Computed values

Crystal; Space group; System; Theory; Remark; Result
Mo₂N; I4₁/amd, tetragonal; free-standing [110] NW (diameter 0.55 nm), 12 atoms/cell, cell formula Mo₈N₄, 300 K, I ∥ wire axis; r²SCAN; "not checked against measurements; partly reconstructed from the ideal cut; magnetic here, unlike the bulk, perhaps spuriously; functionals differ widely on its moments; its moments gain little, and may vanish with more k-points; gapped, so only thermal carriers conduct and the value is very unsure"; "ballistic conductance 0.126 G₀; G_ballistic/A 0.0410 ×10¹⁵ S/m²; ballistic conductance per area normalized to the bulk value 0.0454; relative conductivity σ/σ_bulk (constant-τ approximation, same τ for both) 0.0119"
In-Zn-O in the amorphous phase (In:Zn at. ratio 2:1); -; "Zn atom (neighbours O at 1.89, 1.97, 1.99 and 2.12 Å; nearest metal In at 3.10 Å), pristine structure from quench run 2"; HSE06 ΔSCF on r2SCAN geometries; "not checked against measurements; a learned potential made the glass"; E_B(Zn 2p) − ⟨E_B(Zn 2p, defect-free film)⟩ -0.27 eV
dissociation of adsorbed CCCHCHCHCHCHO into adsorbed CCCHCHCHCHCO and H on Cu(111); -; -; rev-vdW-DF2; this method missed its lab check; barrier height from the adsorbed reactant to the transition state 1.34 eV
C; Fd-3m; N on C's site next to O on C's site, in its lowest form at each charge; HSE06; -; "shift of the defect formation energy on -1.5% hydrostatic volume change, q = +1, Fermi level pinned at the valence band maximum 82 meV; shift of the defect formation energy on +1.5% hydrostatic volume change, q = +1, Fermi level pinned at the valence band maximum -81 meV; formation energy shift for q = +1 at E_F = E_V under -2% in-plane biaxial strain on (001), energetically preferred orientation 306 meV; formation energy shift for q = +1 at E_F = E_V under +2% in-plane biaxial strain on (001), energetically preferred orientation 35 meV; change in defect formation energy at -1% strain under uniaxial stress along [110] for charge state +1, most favorable orientation, Fermi level at the VBM -17 meV; change in defect formation energy at +1% strain under uniaxial stress along [110] for charge state +1, most favorable orientation, Fermi level at the VBM -102 meV"
CoAl thermal ALD on Al/Co-terminated CoAl(110) using Co(CH₂CHCH₂)(CO)₃ followed by AlH₃(N(CH₃)₃); -; doses: 10 Pa for 2 s then 100 Pa for 10 s, with 5 s purges; a mean-field microkinetic model on RPBE//rev-vdW-DF2 (worse than guessing on published processes); "this model missed its lab check; growth from the precursor alone may be false; the model has no sink for the precursor's carbon, so any that stays limits growth; the cycles deposit an excess of the co-reactant's metal, with solid Al4C3 favoured; the co-reactant alone keeps depositing its own metal"; "net Al loading per cycle at T = 100 °C 73 atoms/nm²; net Co loading per cycle at T = 100 °C 0.00 atoms/nm²"
shorted metal-ferroelectric-metal structure of Pca2_1 ZrO₂(001) with B-terminated ZrB₂(0001) as top and bottom electrodes; -; t_FE = 8 cation layers, ZrB₂ (AlB₂ type) strained to the FE, abrupt interfaces, single domain, P referenced to Fm-3m fluorite; r2SCAN+rVV10; not checked against measurements; film-center-to-bulk ratio of out-of-plane polarization 112 %
dissociation of adsorbed CH₃CH₂CH₂CH₂ into adsorbed CH₃CH₂CHCH₂ and H on Mo(110); -; -; RPBE//rev-vdW-DF2; not checked against measurements; reaction energy at infinite separation of the adsorbed species -0.30 eV
O-vacancy defect in amorphous InGaZnO₄; -; 168-atom supercell, sample 7; r2SCAN + transition-state theory; "a learned potential made the glass; not checked against measurements; corrected for the glass's own relaxation"; "E_a(D) of the defect (q = +2, 100–400 °C) 1.31 eV; log10 of the Arrhenius prefactor of the diffusivity in cm²/s for charge +2 between 100 and 400 °C -0.7"
the aqueous cleavage of the Si-O bond of Si(OSiH3)3-OSiH3 (a cluster model of SiO2) by F⁻; -; 3 further explicit waters, etchant at 1 mol/L, associative path; ωB97M-V/SMD//B3LYP-D4; this method missed its lab check; "gas-phase electronic component of the free-energy barrier at 25 °C -79.5 kJ/mol; solvation part of ΔG_act (continuum model, T = 25 °C) 74.3 kJ/mol; zero-point vibrational energy (ZPVE) contribution to the Gibbs energy of activation at 25 °C 14.2 kJ/mol; ΔH‡_thermal (25 °C, excl. ZPE) -6.8 kJ/mol; entropic contribution (−TΔS‡) to the Gibbs free energy of activation at 25 °C 77.0 kJ/mol"
fluorinated α-Al2O3(1-102), with 8.2 terminal F and 8.2 bridging F per nm²; -; "surface F atom (bonded to 3 Al; 1.5 Å below the surface's top heavy atom; one of 10 alike)"; r2SCAN ΔSCF on r2SCAN+rVV10 geometries; "its lab check passed, but had no case like this; the surface is metastable, as it has a lower form"; E_B(F 1s) (E_vac = 0, calibrated to one experimental line) 696.48 eV
reaction AlH(Me-amd)* → Al(Me-amd)* + H* on Co(0001); -; Me-amd: N,N'-dimethylacetamidinate; RPBE//rev-vdW-DF2; this method puts whole depositions too far uphill; reaction energy at infinite separation of the adsorbed species -0.15 eV
diamond cubic Si; -; (Feᵢ–Ga(Si)) defect complex, charge 0, spin 3/2, about C3v symmetry, nucleus: Si with 1 Ga at 2.33 Å and 3 Si at 2.34 Å, 4.82 Å from the atom with the most spin; PBEsol on HSE06 geometries; the isotropic part lacks core polarization; "A_iso(²⁹Si) -3.92 MHz; A_dip(²⁹Si) (A∥ = A_iso + 2A_dip) -1.70 MHz"